2H-WS2 (P63/mmc) with Os on 4.17% of the W sites (7.7×10²⁰ cm⁻³), bulk layered crystal, periodic array of neutral dopants, at the undoped r2SCAN+rVV10 lattice, second-lowest competing form, site symmetry m
functional: r²SCAN+rVV10
remark: not checked against measurements
energy relative to the preferred form with site symmetry mm2: 0.50 eV
interatomic distance from Os averaged over its first nearest neighbors (1NN): 2.468 angstrom
minimum nearest-neighbour distance of Os: 2.318 angstrom
d_max(Os–NN): 3.072 angstrom
distance of Os from the ideal lattice position: 0.28 angstrom